First-principles data

## GaAl₄As₄Bi (I-4m2)
mBJ results
conduction-band effective mass: 0.15 m0

## YZrNi4Al2 (P-6m2)
BLYP results
average DOS within approximately ±0.2 eV of the Fermi level: 0.732 states/eV per atom

## Ti2AlN (R3m)
DFT-r2SCAN results
formation energy per atom: -1.3 eV atom⁻¹

## ordered Cd₀.₅Hg₀.₂₅Zn₀.₂₅S (Pmm2)
DFT-HSE06 results
formation energy per atom: -0.7 eV atom⁻¹

## HfCuPd3Zn (R3m)
HSE03+SOC results
cell volume per atom: 16 Å3/atom

## ZrCuSn (P6₃/mmc)
rSCAN results
cell volume per atom: 19 Å3/atom

## 4H-SiC, at a pressure of 15 GPa
DFT-r2SCAN results
relative change in volume ΔV/V_0: -5.718 %

## LaPtZn (P6₃/mmc)
SevenNet-l3i5 (machine-learned potential) results
remark: doubtful: it relaxed to a cell whose proportions differ from the given one's by over 8%
B_0: 86 GPa